DFT results

PBEsol gives orthorhombic W3Ag (Cmmm) a maximum distance from W to its first-shell neighbors of 3.218 Å.
PBE gives hexagonal NbTaN2 (P-6m2) an E_f of -1.17 eV/atom.
PBEsol predicts that tetragonal SnSi4C5 (I-4) has a harmonic mean of the directional hole effective masses of 0.480 m₀, a modulus of rigidity (Hill average) of 159.6 GPa, an aggregate Young's modulus Y (VRH) of 379.3 GPa, a stiffness matrix element C11 of 382.7 GPa and a stiffness matrix element C12 of 93.96 GPa.
r2SCAN+D3(BJ) gives rhombohedral InGaSSe (R3m) (+1.5% uniaxial strain parallel to [11-20]) a harmonic mean of the directional hole effective masses of 0.315 m₀, an E_strained − E_unstrained of 1.376 meV atom⁻¹ and a σ_uniaxial (tensile > 0) of 1.174 GPa.